Simulation summary

crystal	symmetry	method	remark	energy per atom referenced to the Pmma atomic arrangement [meV/atom]
zinc-blende SiGe	F-43m	PBEsol	doubtful	9.234
TaSbO5	Pmmm	revTPSS	doubtful: it includes the strain energy of another functional's geometry	15.13